Crystal & Space group & Case & Functional & Remark & Result \\
\hline
amorphous gallium zinc oxide with an atomic Ga:Zn ratio of 1:2 & - & Zn atom (bonded to 4 O; 2.94 Å from the defect) at an O vacancy with one H 3.9 Å away (charge -1; as H on metal; the missing O was bonded to 1 Ga and 3 Zn; the metals nearest to the vacant site are Zn at 1.5 Å, Zn at 1.6 Å, Zn at 1.8 Å, Zn at 2.0 Å and Zn at 3.3 Å) & LAK on r²SCAN geometries & such values missed their lab check; a learned potential made the glass; metals trap two of the electrons, and in HSE06 such forms are almost never as stable as charge +1 & C_Q(⁶⁷Zn) 27.4 MHz \\
MoOCl3* dissociation to MoOCl2* + Cl* on NH/Mo(110) with 10.7 NH species/nm² & - & 1.12 nm² cell & harmonic transition-state theory on optB88-vdW//rev-vdW-DF2 & the same calculation in rev-vdW-DF2 missed its lab check on clean surfaces' barriers; the layer rearranges into a higher form than its reference, and a lower one may exist; it may split as it lands; may be too fast, as any rise to the separated fragments isn't counted & log10(kf/s⁻¹) at 200 °C 8.6; log10(kf/s⁻¹) at 300 °C 9.3; log10(kf/s⁻¹) at 400 °C 9.7 \\
yttrium aluminum garnet (Y3Al5O12) & - & substitutional Re on the Al site, on the 16a site with 6 O neighbours at a mean 1.92 Å, in the growth that favours it most, with chemical potentials relative to the elements of 0 eV for Re and -4.69 eV for Al & r²SCAN with HSE06 band edges & an unsure finite-size correction; not checked against measurements & formation energy at the VBM for charge state +4 -6.75 eV; formation energy at the VBM for charge state +3 -6.09 eV \\
clean rutile TiO2(110) & - & band of the Mo-O stretch of O bonded to Mo (one mode per cell) at the reacting site after the step MoO2Cl2 → MoO2Cl* + Cl*, 1.1 nm² cell & GGA-PBEsol & not checked against measurements; the product may have lower forms; rough, from few k-points & sum of the two in-plane components of the infrared intensity per cell 14 km/mol \\
MgZnO2 in space group Pmc2₁ with 3.12% Ce substitution on the Mg sublattice, 6.6×10²⁰ cm⁻³ & - & ordered alloy, periodic array of neutral dopants, at the undoped r2SCAN lattice, no spin-orbit coupling & LAK on r²SCAN geometries & not checked against measurements & v_doped/v_undoped (band velocity at the Fermi surface, supercell folding corrected) 0.96; Bloch character of the unfolded band at the Fermi energy 92 %; proportion of the band's wavefunction weight on Ce sites at E = EF 6.5 %; pre-doping band weight on the replaced atom at EF 0.3 % \\
bare Pd(111) & - & reaction MoCl5 → MoCl4* + Cl* (dissociative adsorption), 1.05 nm² cell & rev-vdW-DF2//r²SCAN+rVV10 & not checked against measurements; its electronic state is in doubt & reactant adsorption energy (negative if bound) -3.24 eV; ΔE_rxn from the separated reactants to the product -3.32 eV; energy of reaction from isolated reactants to product, at the best site identified -3.47 eV \\
rutile SnO2 & P42/mnm & substitutional C on the O site, net spin 0 μB at charge +6 and 1 μB at charge +5 & DD-r²SCAN & it has rearranged away from the named sites; the same atoms are lower as another defect; one charge is never the lowest (negative U); an unsure charge correction & ΔQ (+6/+5) 3.39 amu^½ Å; largest atom displacement on changing charge state, +6/+5 0.17 Å \\
amorphous gallium zinc oxide with an atomic Ga:Zn ratio of 2:1 & - & Ga atom (bonded to 4 O; 2.30 Å from the defect) at interstitial H (charge +1; as a hydroxyl; nearest metals Ga at 2.3 Å, Ga at 2.6 Å, Ga at 2.7 Å, Ga at 3.1 Å and Ga at 3.3 Å) & r²SCAN & not checked against measurements; a learned potential made the glass; includes a lasting rearrangement of the glass; without the cell's charged background, about 0.2 eV higher per unit of positive charge; with the core hole its sign may differ & initial-state Ga 1s binding energy relative to the average for gallium in the defect-free film 0.47 eV; change in the atom's initial-state Ga 1s binding energy on introducing the defect 0.34 eV \\
otherwise clean InAs(110) surface & - & reaction AsH3(g) + CH3* → AsH2* + CH4(g) (exchange with a surface group; the molecule's H atom bonds to the surface group's C atom, and the rest of the molecule stays on the surface) at a surface In atom, a neighbouring As bears H, 1.57 nm² cell & RPBE//r²SCAN+rVV10 & not checked against measurements & barrier height referenced to the adsorbed state 1.00 eV; apparent activation energy (TS relative to the separated reactants) 0.98 eV; barrier for the back reaction of the adsorbed products 1.87 eV \\
the reaction CHC* → CH* + C* on Si/Ti-terminated Ti5Si3(0001) & - & - & rev-vdW-DF2 & not checked against measurements; the program warned about an electronic state; an adsorbed atom has sunk below the surface & reaction energy relative to isolated adsorbed species, without coadsorbate interactions -1.99 eV \\
amorphous InGaZnO4 network & - & reaction In-O + HF → In-F + H-O of one molecule with one In-O bond, at one 2.26 Å bond picked as typical, with the attacked In bonded to 6 O, and the leaving O to 2 Zn and 2 In at angles of 90°, 99° and 132° to the bond & r²SCAN+rVV10 & this method missed its lab check on reaction energies; a learned potential made the glass; other bonds change too; the search is unsure in glasses with a metal; the molecule falls apart with no barrier & G(products) − G(reactants) at 25 °C with each gas at 1 bar 0.69 eV; G(products) − G(reactants) at 400 °C with each gas at 1 bar 1.28 eV; G(products) − G(reactants) at 900 °C with each gas at 1 bar 2.04 eV \\
Ir & Fm-3m & kink in the B step (close-packed, with a triangular microfacet) on the (111) surface, unreconstructed, from the vicinal (17 19 9) surface with kinks 12.2 Å apart and terraces 7.8 Å wide, for the Ir atom with 10 neighbours within 3.25 Å & GGA-PBEsol & - & atomic shift from the bulk-truncated position perpendicular to the vicinal plane (positive toward the vacuum) 0.03 Å; average relative bond-length change Δd/d_bulk 0.1 %; εd − EF (occupied states only) -3.29 eV \\
β-Si3N4(0001) with 6.0 NH2 and 6.0 NH per nm² & - & reaction N-H* + GeMe4 → N-GeMe3* + CH4 (first ligand exchange), 1.50 nm² cell & transition-state theory on r²SCAN+rVV10 & this method missed its lab check on barriers & log10 of the first-order rate constant in s⁻¹ for barrier crossing from the adsorbed state at 100 °C -19.8; log10 of the first-order rate constant in s⁻¹ for barrier crossing from the adsorbed state at 200 °C -13.0; log10 of the first-order rate constant in s⁻¹ for barrier crossing from the adsorbed state at 300 °C -8.6; log10 of the first-order rate constant in s⁻¹ for barrier crossing from the adsorbed state at 400 °C -5.5 \\
unmodified gold (111) & - & ordered monolayer of the carboxylic acid C7H6O2 (R-COOH → RCOO* + ½ H2, R = phenyl), 4.58 molecules per nm², 2 per cell & r²SCAN+rVV10 on rev-vdW-DF2 geometries & this kind of calculation missed its lab check; such changes were mostly too negative; without the herringbone reconstruction & work function difference (coated minus uncoated) -0.96 eV \\
amorphous In-Ga-Zn oxide (In:Ga:Zn = 2:1:2) & - & O atom (bonded to 2 In and 2 Zn; 3.76 Å from the defect) at an O vacancy with one H 3.2 Å away (charge -1; as H on metal; the missing O was bonded to 1 In, 1 Ga and 2 Zn; the metals nearest to the vacant site are Ga at 1.5 Å, In at 1.9 Å, Zn at 2.2 Å, In at 3.0 Å and In at 3.6 Å) & HSE06 on r²SCAN geometries & such values missed their lab check; a learned potential made the glass; metals trap two of the electrons, and in HSE06 such forms are almost never as stable as charge +1 & ¹⁷O quadrupole coupling constant (C_Q) -2.05 MHz \\
self-trapped holes (a peroxide at charge +2) in amorphous In-Ga-Zn oxide (In:Ga:Zn = 2:1:3) & - & Fermi level at the conduction band minimum, against the perfect film & r²SCAN & a learned potential made the glass; not checked against measurements, and a related check on crystals missed & standard deviation of formation energies over sites, Fermi level at the valence band edge, charge state +2 0.29 eV \\